First-principles data

[ωB97M-V//r2SCAN+rVV10] α-cristobalite SiO2(101) with 4.9 single silanols per nm², reaction O-Hf(C5H5)(NMe2)2* + MeOH → O-Hf(C5H5)(NMe2)(OMe)* + HNMe2 (co-reactant's ligand exchange; following O-H* + HfCp(NMe2)3 → O-Hf(C5H5)(NMe2)2* + HNMe2; the grafted Hf is bonded to one O of the surface), 1.63 nm² cell (remark: r2SCAN+rVV10 missed its lab check on barriers; a higher saddle may lie on the way; a lower path may exist; the saddle covers only part of the step): activation barrier (from the adsorbed state) = 0.55 eV, transition-state energy (relative to the separated reactants) = -0.23 eV, reverse barrier (from the adsorbed products) = 0.55 eV
[DD-PBE0 on HSE06 geometries] corundum (Al2O3), defect pair of a nitrogen substitutional on oxygen and a nitrogen substitutional on oxygen, charge +2, spin 1, about C1 symmetry, nucleus: Al with 5 O at 1.79 to 1.98 Å and 1 N at 2.25 Å, 2.25 Å from the atom with the most spin: quadrupole coupling eQVzz/h of ²⁷Al = 4.46 MHz, net spin on the atom (in its Voronoi cell) = 0.027 electrons
[r2SCAN+rVV10] initially bare amorphous InGaZnO4 slab with 3.4 O/nm² removed and 2 Cl added in place of each, surface unit cell of 1.16 nm² (remark: a rebuilt layer, which a real surface needn't reach; one patch of a glass that a learned potential made): shift of the vacuum level from the unmodified surface (against the potential deep in the slab) = 0.45 eV
[r2SCAN+rVV10//rev-vdW-DF2] breakdown of CCCO already adsorbed on rhodium (211) into C2* and CO* (remark: the same calculation in rev-vdW-DF2 missed its lab check; the slab's lower magnetic state isn't used): activation barrier from the adsorbed reactant = 0.49 eV
[HSE06] wurtzite AlN in P6_3mc, magnesium interstitial, charge state +2: distance from Mg to N (the 3 nearest N) = 2.00 Å, stretching force constant between Mg and N (the 3 nearest N) = 6.5 eV/Å², distance from Mg to Al (the 3 nearest Al) = 2.27 Å, stretching force constant between Mg and Al (the 3 nearest Al) = 10.7 eV/Å², distance from Mg to N (the 4th to 6th nearest N) = 2.29 Å, stretching force constant between Mg and N (the 4th to 6th nearest N) = -0.6 eV/Å²
[rev-vdW-DF2] the reaction SiCl2F2* → SiClF2* + Cl* on Co/Si-terminated CoSi(100) (remark: DFT didn't follow the whole path): Si-Cl distance in the transition state (breaking bond) = 2.13 Å, magnitude of the transition state's imaginary frequency (rigid slab) = 109 cm-1, net Bader charge on the adsorbate in the transition state = -0.19 e, zero-point correction to the forward barrier = -0.02 eV
[rev-vdW-DF2] bare (0001)-oriented Ru, band of the symmetric Ru-N stretch of N bonded to two C and two Ru (mixed with the motion of the slab's own bonds; one mode per cell) at the reacting site before the step NMe2* + H* → HNMe2 (earlier: HNMe2 dissociates at a bond to H), 1.0 nm² supercell (remark: such values missed their lab check in r2SCAN+rVV10): harmonic wavenumber = 309 cm-1
[PBEsol ΔSCF on HSE06 geometries] a-HfO2/a-SiO2 stack, O atom (bonded to 1 Si at 1.64 Å and 2 Hf at 2.15 to 2.28 Å; 2.3 Å from the defect's centre; 1.2 Å into the amorphous HfO2 from the interface) at an O vacancy (charge +1; spin moment 1 μB; 2.7 Å into the amorphous HfO2 from the interface) in a stack (remark: atoms' shifts narrowly missed their lab check; one small model of the interface; the mean of any spin-split line; includes a wider rearrangement of the stack): core-level O 1s binding-energy shift (relative to the same atom without the defect) = 0.70 eV
[rev-vdW-DF2//r2SCAN+rVV10] EtOH adsorbed on Si(110), with one H on each top Si atom, intact molecule, surface coverage 0.80 nm^-2 (remark: not checked against measurements): adsorption energy (negative if bound) = -0.24 eV
[PBEsol ΔSCF on r2SCAN geometries] amorphous HfO2 layer between (001)-oriented TiN electrodes with an additional 5.2 oxygen atoms per square nanometre, O atom (bonded to 2 Hf at 2.05 to 2.07 Å and 1 Ti at 2.13 Å; 2.4 Å from the defect's centre; 2.1 Å into the amorphous HfO2 from the electrode's outer plane) at interstitial O (1.5 Å into the amorphous HfO2 from the electrode's outer plane) in a stack (remark: atoms' shifts narrowly missed their lab check; one small model of the interface; the stack has a lower, rebuilt form; includes a wider rearrangement of the stack; atoms move off their sites; the shift's zero is unsure by a few tenths of an eV): core-level O 1s binding-energy shift (relative to the mean line 3 to 5.5 Å from the metal in the amorphous HfO2 without the defect) = -0.54 eV, initial-state part of the O 1s shift (relative to the mean line 3 to 5.5 Å from the metal in the amorphous HfO2 without the defect) = -0.14 eV, final-state (screening) part of the O 1s shift (relative to the mean line 3 to 5.5 Å from the metal in the amorphous HfO2 without the defect) = -0.40 eV
[r2SCAN] Cu atom inserted into amorphous ZnSnO3, charge state +1, averaged over cells (remark: a learned potential made the glass): Bader charge of Cu (at the start of migration) = 0.73 e, net spin moment (at the start of migration) = 0 μB, distance from Cu to its nearest atom (at the start of migration) = 1.83 Å, strain energy of the glass (at the start of migration) = 1.62 eV
[CCSD(T)//ωB97X-D3(BJ)] gas-phase ion-pair formation e⁻ + PH2(SiMe3) → PH2⁻ + SiMe3⁺ + e⁻ (remark: not checked against measurements): thermochemical threshold energy at 0 K = 8.25 eV
[PBEsol] cubic C in Fd-3m, [100] tensile test at a constant confining pressure of 8 GPa, other stresses relaxed, stress and strain measured from the hydrostatically compressed state: true tensile stress (at 30% tensile strain) = 216.7 GPa, true tensile stress (at 32.5% tensile strain) = 223.4 GPa, true tensile stress (at 35% tensile strain) = 228.2 GPa, true tensile stress (at 37.5% tensile strain) = 230.7 GPa, true tensile stress (at 40% tensile strain) = 229.4 GPa, true tensile stress (at 42.5% tensile strain) = 227.6 GPa
[DD-r2SCAN] monoclinic HfO2, defect pair of a zirconium substitutional on hafnium and the hydrogen interstitial, overall spin moment 1 μB when the defect charge is 0, 0 μB when it is -1, metastable arrangement when it is 0 (remark: one charge is never the lowest (negative U); such barriers missed their lab check, and real ones can be far lower): classical capture barrier from the configuration-coordinate curves (electron capture at charge 0) = 0.36 eV, Marcus capture barrier (electron capture at charge 0) = 0.31 eV
[rev-vdW-DF2] AsH3 adsorbed on bare W(110), coverage 0.88 per nm², intact (remark: the same calculation in r2SCAN+rVV10 missed its lab check; at best metastable, as a reacted form is lower in r2SCAN+rVV10): adsorption energy (negative if bound) = -1.08 eV
[transition-state theory on HSE06-D3(BJ)//r2SCAN+rVV10] amorphous Si3N4 surface with 4.3 NH2 nm⁻² and 4.3 NH nm⁻², reaction [C5H7O2]* + Mo(cht)(CO)3 → [C5H7O2]Mo(cht)(CO)2* + CO (Mo(cht)(CO)3 = tricarbonyl(cycloheptatriene)molybdenum) at a full inhibitor layer of acetylacetone (enol) (bound by Hacac + NH2* → C5H7O2* + NH3; 3.4 per nm²), 1.16 nm² supercell, gas pressure 10 Pa (remark: not checked against measurements; its edge-sharing tetrahedra may be unusually reactive; one patch of a glass that a learned potential made; the slab has a lower form; with estimated vibrations): log10 of the rate constant of desorption of the gaseous product in s⁻¹ (250 °C) = 12.7
[rev-vdW-DF2] Cu(111) with an adlayer of Al atoms, 0.9 nm² surface supercell (remark: lies above a mixture of thinner and denser layers in rev-vdW-DF2): work function (11.1 per nm²) = 4.50 eV, mean Bader charge per adsorbate (11.1 per nm²) = 0.40 e
[r2SCAN] amorphous In-Ga-Zn oxide (In:Ga:Zn = 1:1:2), O atom (neighbours Zn at 1.92 Å (which has 4 O), Zn at 1.97 Å (4 O), Zn at 2.01 Å (4 O), In at 2.29 Å (6 O)), defect-free, quenched sample 6 (remark: not checked against measurements; a learned potential made the glass): initial-state O 1s binding-energy shift (relative to its element's mean in the defect-free film) = -0.08 eV
[scalar-relativistic r2SCAN] free pair of neutral lithium and ruthenium atoms, lowest-energy spin-unrestricted solution found: expectation value of S² (1.4 Å apart) = 1.27, expectation value of S² (1.5 Å apart) = 3.75, expectation value of S² (1.6 Å apart) = 3.75, expectation value of S² (1.8 Å apart) = 3.80, expectation value of S² (2 Å apart) = 3.81
[r2SCAN (VASP)] cubic Al3Sc in Pm-3m, Al substituting for Sc at the (111) coherent twin boundary, mirror twin (remark: not checked against measurements): segregation energy (on the site nearest the fault plane, negative if bound) = -0.156 eV, change in the fault energy per 1% of sites (of the Sc sites, estimated for a dilute random solution) = -2.6 mJ/m²
[LC-ωPBE-D3(BJ)/SMD//B3LYP-D4] HF2⁻-induced splitting of the Si–N bond of the water-solvated silicon nitride cluster Si(NH2)(OH)2-N(SiH3)2, 1 M etchant, 3 more waters treated explicitly, associative channel (remark: this method missed its lab check; in ωB97M-V/SMD it lies below a neighboring minimum, so is no barrier from that side): Gibbs energy of the third transition state relative to the separated reactants (H transfer, 25 °C) = 34.2 kJ/mol
[r2SCAN-D4//PBE0-D3(BJ)] the gas-phase reaction Ti(nPr)4 → Ti(nPr)3 + nPr: bond dissociation enthalpy at 298 K = 249.1 kJ/mol
[HSE06] HfO2:La,Ta (6.25 and 6.25 cat%, respectively) in the monoclinic P21/c phase, relaxed lattice parameters and positions (zero stress), one Hf28La2Ta2O64 SQS, no configurational averaging (remark: not checked against measurements): mean optical permittivity = 4.31
[B2GP-PLYP-D3(BJ)//ωB97X-D3(BJ)] gas-phase dissociative electron attachment e⁻ + SeH(iPr) → Se(iPr)⁻ + H (remark: not checked against measurements): thermochemical threshold energy at 0 K = 1.32 eV
[r2SCAN with spin–orbit coupling + Boltzmann transport with a constant mean free path] cubic Li2CuSn in F-43m, r2SCAN-optimized geometry (remark: the same calculation in r2SCAN missed its lab check): apparent carrier density from the size of the mean Hall coefficient at 295 K = 2.85 ×10²² cm⁻³, Hall mobility at 295 K per nm of mean free path = 1.94 cm²/(V s)
[RPBE on rescaled r2SCAN geometries] cubic Mo in Im-3m (remark: not checked against measurements): bulk ballistic conductance per area at 300 K (along [011]) = 1.17 ×10¹⁵ S/m²
[r2SCAN] cubic Ge in Fd-3m, fully relaxed (111)[1-10] shear deformation (remark: this method missed its lab check): ideal shear strength (first peak of the true stress) = 7.19 GPa, ratio of the ideal strength to the shear modulus = 0.155
[r2SCAN] an interstitial O2 molecule in amorphous In-Zn oxide (In:Zn = 1:5), mean over sites beside voids, Fermi level at the conduction band minimum, against O2 gas (remark: a learned potential made the glass; not checked against measurements, and a related check on crystals missed; without dispersion): formation energy (charge -1) = 0.34 eV, formation energy (charge -2) = 0.23 eV
[rev-vdW-DF2] a parallel bilayer of HfSe2 on GaSe in AbbA AbC stacking, sites lettered from the bottom, anions in capitals, strained to a common lattice (remark: not checked against measurements; sensitive to the choice of valence shells): energy relative to AbbA BcA stacking = 73.56 meV per unit cell, interlayer spacing between the facing atomic planes = 3.737 Å
[harmonic transition-state theory on optB88-vdW//rev-vdW-DF2] the reaction Ir(MeCp)(chd)* → Ir(cyclo[C(CH2)CHCHCHCH])(chd)* + H* on Ir(111) precovered with 3.7 NH per nm², 1.61 nm² cell, chd: 1,3-cyclohexadiene (remark: the same calculation in rev-vdW-DF2 missed its lab check on clean surfaces' barriers; the search may have missed a lower arrangement of the layer; may be too fast, as any rise to the separated fragments isn't counted): log10 of the forward rate constant in s⁻¹ (200 °C) = 0.4, log10 of the forward rate constant in s⁻¹ (300 °C) = 2.5, log10 of the forward rate constant in s⁻¹ (400 °C) = 4.1
[harmonic transition-state theory on RPBE//rev-vdW-DF2] Ni(tmeda)Cl2* + AlH(CH3)2* → Ni(tmeda)Cl* + AlH(CH3)2Cl* on the Al/Ni-terminated NiAl(110) surface, tmeda: tetramethylethylenediamine (remark: only an estimate, as no saddle converged; further bonds break past the saddle): log10 of the forward rate constant in s⁻¹ (200 °C, per site at unit coverages) = 4.2, log10 of the forward rate constant in s⁻¹ (300 °C, per site at unit coverages) = 5.4, log10 of the forward rate constant in s⁻¹ (400 °C, per site at unit coverages) = 6.3, log10 of the backward rate constant in s⁻¹ (300 °C, per site at unit coverages) = 2.3
[RPBE on rescaled rev-vdW-DF2 geometries] Br in place of one Si atom 1.4 Å below the Si-terminated MnP-type RhSi(011) surface, axes b < a < c (remark: the same calculation in rev-vdW-DF2 missed its lab check on pure metals; metastable, as the impurity lies over 1 eV lower away from the site): substitution energy (Br taken from gaseous HBr minus ½ H2, Si returned to solid Si) = 3.60 eV